With DFT (PBEsol), we obtain for Ti$_2$AuAl intermetallic in I4/mmm a lowest optical phonon at the zone centre (negative if imaginary) of 138.8 cm⁻¹. With PET-OMat-S (machine-learned potential), we obtain for SnGe$_3$ (tin germanide) in P$\bar{4}$m2 a lowest optical phonon at the zone centre (negative if imaginary) of 55.81 cm⁻¹. Calculations on C$_{16}$H$_{15}$ in P$\bar{1}$ (under 2 GPa pressure) with r2SCAN+D3(BJ) yield a lowest optical phonon at the zone centre (negative if imaginary) of 61.03 cm⁻¹. Calculations on HfTa2Zn3 in P4/mmm with SOGGA11 yield a lowest optical phonon at the zone centre (negative if imaginary) of 74.64 cm⁻¹. Calculations on Zr$_2$MnIn intermetallic in P4/mmm with vdW-DF2 yield a lowest optical phonon at the zone centre (negative if imaginary) of 77.57 cm⁻¹. With WC, we obtain for wurtzite indium(III) antimonide a lowest optical phonon at the zone centre (negative if imaginary) of 26.89 cm⁻¹. Calculations on C$_2$H$_2$N$_2$S in Pnma (under 4 GPa pressure) with rVV10 yield a lowest optical phonon at the zone centre (negative if imaginary) of 25.59 cm⁻¹. Calculations on ZrCoNi intermetallic in Cmcm with HSE06 hybrid DFT yield a lowest optical phonon at the zone centre (negative if imaginary) of 113.9 cm⁻¹. Calculations on Cu$_2$AgIn$_4$ intermetallic in R$\bar{3}$m with MACE-MPA-0 (machine-learned potential) yield a lowest optical phonon at the zone centre (negative if imaginary) of 51.17 cm⁻¹. Calculations on Cd2SeTe in P-4m2 (+1% uniaxial strain along [100]) with Stillinger-Weber (force field) yield a lowest optical phonon at the zone centre (negative if imaginary) of 87.93 cm⁻¹. With DFT (PBEsol), we obtain for WPt$_4$Ag$_3$ intermetallic in I4/mmm a lowest optical phonon at the zone centre (negative if imaginary) of 76.97 cm⁻¹. Calculations on Ti$_2$NbGe$_2$ (titanium niobium germanide) in P4/mbm with DFT (PBEsol) yield a lowest optical phonon at the zone centre (negative if imaginary) of 117.3 cm⁻¹. Calculations on Ta$_6$WSi (tantalum tungsten silicide) in Pm$\bar{3}$ with HSEsol yield a lowest optical phonon at the zone centre (negative if imaginary) of 98.26 cm⁻¹. With MACE-MPA-0 (machine-learned potential), we obtain for cadmium aluminate in P$\bar{4}$2m a lowest optical phonon at the zone centre (negative if imaginary) of 114.0 cm⁻¹. With r2SCAN meta-GGA, we obtain for K$_4$Na$_2$SbBi in P$\bar{6}$m2 a lowest optical phonon at the zone centre (negative if imaginary) of 38.04 cm⁻¹. With DFT (PBEsol), we obtain for TaNbNi intermetallic in Fmmm a lowest optical phonon at the zone centre (negative if imaginary) of 82.84 cm⁻¹. With rVV10, we obtain for C$_6$H$_2$Cl$_2$O$_4$ in P2$_1$/c (under 1.5 GPa pressure) a lowest optical phonon at the zone centre (negative if imaginary) of 78.26 cm⁻¹. Calculations on NbPt2 in Fd-3m with PET-OMat-S (machine-learned potential) yield a lowest optical phonon at the zone centre (negative if imaginary) of -77.60 cm⁻¹. With AM05, we obtain for Pb$_2$BO$_3$Br in P321 a lowest optical phonon at the zone centre (negative if imaginary) of 53.95 cm⁻¹. With HSE06+D3, we obtain for carbon dioxide in Pnma (under 1 GPa pressure) a lowest optical phonon at the zone centre (negative if imaginary) of 55.23 cm⁻¹. Calculations on SrV10O15 in Cmce with MACE-MPA-0 (machine-learned potential) (remark: doubtful: it relaxed to a cell whose proportions differ from the given one's by over 8%) yield a lowest optical phonon at the zone centre (negative if imaginary) of -187.2 cm⁻¹. With PET-MAD-S 1.6 (machine-learned potential), we obtain for In$_3$Ga$_5$C$_6$ (indium gallium carbide) in Pm a lowest optical phonon at the zone centre (negative if imaginary) of 55.86 cm⁻¹. Calculations on TaCuAl intermetallic in Imma with MACE-MPA-0 (machine-learned potential) yield a lowest optical phonon at the zone centre (negative if imaginary) of 94.98 cm⁻¹. Calculations on Fe2Al3Ga in C2 with PET-OMat-S (machine-learned potential) yield a lowest optical phonon at the zone centre (negative if imaginary) of 106.5 cm⁻¹. Calculations on CdHg$_2$ZnTe$_4$ (cadmium mercury zinc telluride) in I$\bar{4}$ with Stillinger-Weber (force field) yield a lowest optical phonon at the zone centre (negative if imaginary) of 59.94 cm⁻¹. Calculations on Cu2HgSiTe3S in Pc with PET-MAD-S 1.6+D3(BJ) (machine-learned potential) yield a lowest optical phonon at the zone centre (negative if imaginary) of 25.30 cm⁻¹. Calculations on CdSnSSe in Pmmn with DFT (PBEsol) yield a lowest optical phonon at the zone centre (negative if imaginary) of 18.72 cm⁻¹. With PET-OMat-S (machine-learned potential), we obtain for ScNbRu intermetallic in Pmmm a lowest optical phonon at the zone centre (negative if imaginary) of 90.39 cm⁻¹. With rSCAN, we obtain for CoPt$_3$ intermetallic in P4/mmm a lowest optical phonon at the zone centre (negative if imaginary) of 81.06 cm⁻¹. Calculations on CuSiP$_2$ in I$\bar{4}$2d with DFT (PBEsol) yield a lowest optical phonon at the zone centre (negative if imaginary) of 97.37 cm⁻¹. Calculations on Rb$_2$Na$_2$TeSe in Imma with MACE-MPA-0 (machine-learned potential) yield a lowest optical phonon at the zone centre (negative if imaginary) of 41.13 cm⁻¹. With DFT-LDA, we obtain for selenium in P3$_1$21 a lowest optical phonon at the zone centre (negative if imaginary) of 135.6 cm⁻¹.